DFT results

Sr-doped, O-deficient tetragonal HfO$_{2}$ (P42/nmc) with Sr on 6.25% of cation sites and compensating vacancies on 3.12% of O sites, unstressed, disorder represented by a single Hf$_{30}$Sr$_{2}$O$_{62}$ quasirandom cell by HSE06 (remark: not checked against measurements; the tetragonal cell is distorted, and is tetragonal only on average) => calculated band gap E$_{g}$ (counting any defect levels) 5.93 eV
reaction dmpd* + O* → CH3C(CH)CHC(CH2)CH3* + OH* on Ru(0001), dmpd: 2,4-dimethylpentadienyl by r2SCAN+rVV10//rev-vdW-DF2 (remark: the same calculation in rev-vdW-DF2 missed its lab check) => ΔE‡ from the separately adsorbed reactants 1.54 eV
PbS [Fm-3m], slip by 1/2[110] on (001), between atomic planes 2.99 Å apart by r²SCAN => Burgers vector magnitude of the slip 4.225 Å
amorphous SiO$_{2}$ with 4.1 OH/nm², bis(cyclopentadienyl)dihydridomolybdenum adsorbed, 1.45 nm² periodic slab model by r2SCAN+rVV10 (remark: one patch of a glass that a learned potential made; the slab has a lower form) => change in the surface-normal dipole moment per cell on adsorption, positive if its positive end is on the vacuum side 0.37 e Å, ΔE$_{ZPE}$ of adsorption 0.05 eV, harmonic-limit adsorption entropy at 250 °C, 1 bar -179 J/(mol K)
TaAs (tantalum arsenide) [I4$_{1}$md], free-standing 1.64 nm diameter [100] nanowire, 42 atoms per unit cell, composition Ta$_{21}$As$_{21}$ by PBEsol on rescaled r2SCAN geometries (remark: partly reconstructed from the ideal cut; functionals differ widely on its moments; its moments gain little, and may vanish with more k-points) => largest local magnetic moment on any atom 0.00 Bohr magnetons
F-43m SiGe containing 3.7×10²⁰ cm⁻³ of B_Si defects (1.56% of Si sites), ordered alloy supercell, periodic charge-neutral doping, pristine r2SCAN lattice constants, SOC not included by LAK on r2SCAN geometries (remark: not checked against measurements) => E$_{VBM}$ − E$_{F}$ 0.186 eV, CBM position above E$_{F}$ 1.286 eV
Si–C bond-breaking reaction between H2O and the organosilicate low-k model compound Si(OH)F$_{2}$-CH$_{3}$ in the aqueous phase, neat H₂O, 3 added explicit H₂O, associative route other than the lowest-lying one located by ωB97M-V/SMD//B3LYP-D4 (remark: this method missed its lab check) => largest free energy barrier at 25 °C measured from the reactants or any preceding minimum 166.1 kJ mol⁻¹
F loss from SiClF$_{3}$* to give SiClF$_{2}$* and F* on the Si-terminated (10$\bar{1}$1) facet of hexagonal-phase MoSi$_{2}$ by harmonic transition-state theory on rev-vdW-DF2 (remark: this method missed its lab check on barriers) => decadic logarithm of the forward rate coefficient in s⁻¹ at 200 °C 2.4, decadic logarithm of the forward rate coefficient in s⁻¹ at 300 °C 4.1, decadic logarithm of the forward rate coefficient in s⁻¹ at 400 °C 5.2, log10 of the reverse rate constant in s⁻¹ at 300 °C, per site at unit coverages 1.6, log10 of the reactive sticking coefficient at 300 °C -9.5
monoclinic ZrO$_{2}$($\bar{1}$11), hydroxylated (4.5 bridging OH per nm²), reaction Ru(PhEt)(Et-chd) → Ru(PhEt)* + Et-chd (Ru(PhEt)(Et-chd) = (1-ethyl-1,4-cyclohexadiene)(ethylbenzene)ruthenium), 1.33 nm² periodic slab model by r2SCAN+rVV10 (remark: this method missed its lab check on barriers; a lower path may exist; a structure isn't fully relaxed) => E$_{TS}$ − E$_{IS}$, with the adsorbed state as initial state (IS) 2.22 eV, ΔE$_{TS}$ (vs. separated reactants) 1.09 eV
non-crystalline In–Ga–Zn oxide with [In]:[Ga]:[Zn] = 3:1:2, O atom (bonded to 2 In and 2 Zn; 2.72 Å from the defect) at interstitial H (charge -1; as H on metal; nearest metals In at 1.8 Å, In at 2.0 Å, In at 2.8 Å, In at 3.0 Å and In at 3.4 Å) by r²SCAN (remark: not checked against measurements; a learned potential made the glass; usually not the lowest form at this charge; includes a lasting rearrangement of the glass; without the cell's charged background, about 0.2 eV higher per unit of positive charge; with the core hole its sign may differ) => initial-state O 1s core-level binding energy shift relative to the O average in the defect-free film -0.34 eV, ΔE$_{B}$(O 1s, initial state) with respect to the same site in the defect-free cell -0.28 eV
gas-phase reaction Ir(acac)(CO)2 → Ir(acac)(CO) + CO, acac: acetylacetonate by optB88-vdW//PBE0-D3(BJ) (remark: not checked against measurements) => ΔH$_{rxn}$ at 298 K 289.0 kJ mol⁻¹
non-crystalline In–Ga–Zn oxide with [In]:[Ga]:[Zn] = 1:1:4, O atom (bonded to 2 Ga and 2 Zn; 3.02 Å from the defect) at an O vacancy holding one H (charge +1; as H on metal; the missing O was bonded to 1 In, 1 Ga and 2 Zn; nearest metals Ga at 1.9 Å, Zn at 2.0 Å, In at 2.5 Å, Zn at 2.6 Å and Zn at 3.3 Å) by HSE06 on r2SCAN geometries (remark: such values missed their lab check; a learned potential made the glass) => C_Q(¹⁷O) -2.27 MHz
AlN(10-10), with one NH2 on each top Al and one H on each top N, band of the bend of NH bonded to Al and Hf (mixed with the rock of NH2 bonded to Al; the lower in wavenumber of 2 such; one mode per cell) at the reacting site after the step N-H* + Hf(NMe2)4 → N-Hf(NMe2)3* + HNMe2, 0.9 nm² cell by rev-vdW-DF2 (remark: the product may have lower forms) => harmonic wavenumber 686 cm-1
MoF$_{6}$(ads) → MoF$_{5}$(ads) + F(ads) on Mo(110) at a F precoverage of 7.1 nm⁻², periodic surface cell of 1.12 square nanometres by RPBE//rev-vdW-DF2 (remark: this method puts whole depositions too far uphill; the layer rearranges into a higher form than its reference, and a lower one may exist; an adsorbed state may be short-lived; it may split as it lands) => surface reaction energy ΔE, each adsorbate in its own cell -1.00 eV
HCOO adsorbed on the Rh(111) surface precovered with 6.0 × 10^14 Cl atoms/cm², periodic surface cell of 1.01 square nanometres by r2SCAN+rVV10//rev-vdW-DF2 (remark: the same calculation in rev-vdW-DF2 missed its lab check on clean surfaces; the slab's lower magnetic state isn't used) => E$_{form}$ (ref. H$_{2}$O(g), CH$_{4}$(g), H$_{2}$(g)) 1.50 eV, adsorption energy difference from the bare surface (positive if weaker) 0.33 eV
C adatom on Ir(100), most favorable site, 1.7 C atoms nm⁻² by BEEF-vdW on rescaled rev-vdW-DF2 geometries (remark: the same calculation in rev-vdW-DF2 missed its lab check on pure metals; the real surface reconstructs, unlike this one) => E$_{ad}$ for CH$_{4}$(g) → C(ad) + 2 H$_{2}$(g) (E$_{ad}$ < 0 exothermic) 1.05 eV
single Cu adatom on monolayer MoS2 under 1.5% of biaxial tension by r2SCAN+rVV10 => adatom–S bond length (shortest) at the lowest-barrier diffusion transition state 2.20 Å, vertical distance above the clean surface's outermost atom at the saddle of the minimum-barrier hop 1.49 Å, Bader partial charge at the lowest-barrier hop's transition state 0.41 e, magnitude of the Hirshfeld atomic spin population N↑ − N↓ of the adatom at the easiest hop's saddle point 0.28 Bohr magnetons
amorphous InGaO_x (In/Ga = 3/1), O atom (bonded to 3 In and 1 Ga; to 2 In and 1 Ga without the defect; 3.61 Å from the defect) at interstitial H (charge +1; as a hydroxyl; nearest metals In at 2.7 Å, In at 2.8 Å, In at 2.8 Å, In at 3.0 Å and In at 3.0 Å) by r²SCAN (remark: such values missed their lab check; a learned potential made the glass; includes a lasting rearrangement of the glass) => C_Q(¹⁷O) 3.78 MHz, asymmetry η$_{Q}$ of the quadrupole coupling tensor 0.55
the gas-phase reaction AsCl2(SH) → AsCl2 + SH by a collision-limit estimate on PBE0-D3(BJ) (remark: not checked against measurements) => log10 of the upper-bound first-order rate constant (s⁻¹) in the high-pressure limit at 200 °C -9.7, log10 of the upper-bound first-order rate constant (s⁻¹) in the high-pressure limit at 300 °C -5.1, log10 of the upper-bound first-order rate constant (s⁻¹) in the high-pressure limit at 400 °C -1.8
W3NiB3 [Cmcm], r2SCAN structure, axes a < b < c by r2SCAN+SOC => average Fermi velocity 4.89 ×10⁵ m/s
non-crystalline In–Ga–Zn oxide with [In]:[Ga]:[Zn] = 1:3:2, O atom (neighbours Ga at 1.84 Å (which has 4 O), Zn at 1.88 Å (4 O), Ga at 1.91 Å (5 O); 3.22 Å from the defect) at interstitial H (charge -1; as H on metal; nearest metals Zn at 1.9 Å, In at 1.9 Å, Ga at 2.6 Å, In at 2.8 Å and Zn at 2.8 Å) by LAK on r2SCAN geometries (remark: such values missed their lab check; a learned potential made the glass; usually not the lowest form at this charge; includes a lasting rearrangement of the glass) => C_Q(¹⁷O) 4.83 MHz, asymmetry η$_{Q}$ of the quadrupole coupling tensor 0.53
W [Im$\bar{3}$m], Cd on W's site at the top of the slip by 1/2[11-1] on (112) by r²SCAN (remark: not checked against measurements; the reference site may not be converged) => ΔE$_{seg}$ (site adjacent to the fault plane, nearest position, negative = segregation favored) -1.043 eV
gas-phase dissociative electron attachment e⁻ + iPrNH2 → (CH3)2CNH2 + H⁻, parent molecule: isopropylamine by PBE0-D3(BJ)//ωB97X-D3(BJ) (remark: not checked against measurements) => thermodynamic threshold energy at 0 K 3.02 eV
IrSi growth on Si-terminated IrSi(011) (unit cell with b < a < c) by thermal ALD with IrCl(CO)$_{3}$ dosed first and Si$_{2}$H$_{6}$ second, doses: 10 Pa for 2 s then 100 Pa for 10 s, with 5 s purges by a mean-field microkinetic model on RPBE//rev-vdW-DF2 (worse than guessing on published processes) (remark: this model missed its lab check; growth from the precursor alone may be false; the model has no sink for the precursor's carbon, so any that stays limits growth; some by-products' volatility is assumed; unlimited, CVD-like growth from an endless supply of gas, off the film's composition; the amount may depend on the film's assumed reach) => net per-cycle Ir growth at 400 °C 54 atoms/nm², net per-cycle Si growth at 400 °C 91 atoms/nm²
Si-I, oxygen-carbon pair (O$_\text{i}$–C$_\text{i}$), charge +1, spin 1/2, about Cs symmetry, nucleus: Si with 4 Si at 2.33 to 2.36 Å, 3.16 Å from the atom with the most spin, mean of 2 alike by HSE06 (remark: sensitive to the k-mesh; the isotropic part lacks core polarization) => Si-29 contact hyperfine constant -31.9 MHz, axial component b of the ²⁹Si hyperfine tensor (A∥ = a + 2b) -5.22 MHz
fcc Al symmetric tilt Σ5 (210)/[001] GB with Cd solute, solute coverage of one atom per 0.89 nm² by PBEsol (remark: only its sign in r2SCAN was checked against measurements) => change in Griffith work of interfacial separation per solute atom (Rice-Wang, negative if embrittling), solute at the energetically preferred site on either fracture surface -0.31 eV
conversion of SiI* to I* + Si* on a PtSi(011) slab with Si termination (bulk axes b < a < c) by rev-vdW-DF2 => transition-state Si–I bond length for the bond being broken 2.63 Å, ν‡ (magnitude of the imaginary frequency, fixed slab) 24 cm-1, Bader charge on the adsorbate in the transition state (net) 0.30 e, zero-point vibrational energy correction to the forward reaction barrier -0.01 eV
regular Al-O bond near the interface of Al2O3 on GaN(0001), 1.6 Å into the amorphous Al2O3 from interface 1, the Ga face, (0001), of GaN against Al2O3, total charge 0, reaction: among the atoms of Al-O + H2, a step that breaks Ga-O, O-Al and H-H and forms Ga-H and O-H by HSE06 (remark: one path at one site in one model; not checked against measurements) => energy change from the isolated neutral site and gaseous H$_{2}$ to the initial state 0.93 eV, final-state energy relative to the isolated neutral site and gas-phase H$_{2}$ 1.32 eV
gaseous CrMe2, name: dimethylchromium by ωB97M-V//ωB97X-D3(BJ) => spin multiplicity of the ground state 5
atomic F adsorbed on hydroxylated monoclinic HfO2(-111), with 2.3 terminal OH, 2.3 bridging OH and 2.3 H2O per nm², 0.76/nm² coverage by ωB97M-V//r2SCAN+rVV10 (remark: not checked against measurements) => adsorption energy, defined as E(adsorbate/surface) − E(surface) − E(free adsorbate) -2.28 eV, adsorption energy relative to ½ F$_{2}$ -1.46 eV
C-type Sc$_{2}$O$_{3}$, fluorine atom occupying an oxygen lattice site (F$_\text{O}$), lowest-energy structure taken separately for each charge by HSE06 (remark: not checked against measurements) => charge-state transition level (+/0) referenced to the VBM 5.29 eV, dε(+1/0)/dP, referenced to the VBM 16 meV/GPa, linear pressure coefficient of E$_{CBM}$ − ε(+1/0) -8 meV/GPa
free-standing (101) slab of tetragonal (P42/nmc) Hf$_{0.5}$Zr$_{0.5}$O$_{2}$ with 2 cation layers, indexed with a = 3.6 Å, b = 3.6 Å, c = 5.2 Å, Hf and Zr on alternating planes, each surface with 4 × (2 F in place of one O) per 45 Å² by r2SCAN+rVV10 (remark: not checked against measurements; the film left that phase as it relaxed, and what it became depends on the search; the phase may yet survive in DFT) => mean bond length of F bound to 1 cation (inside the film) 2.17 Å, mean Bader charge of F bound to 1 cation (inside the film) -0.82 e, mean bond length of F bound to 2 cations (inside the film) 2.27 Å, mean Bader charge of F bound to 2 cations (inside the film) -0.81 e